{"compound": "MgZnSiS4", "space_group": "Imma", "method": "PBEsol", "effective mass of electrons [m0]": 0.18}
{"compound": "Ti3TaIr2", "space_group": "Cmmm", "method": "N12", "E_form [eV atom⁻¹]": -0.6}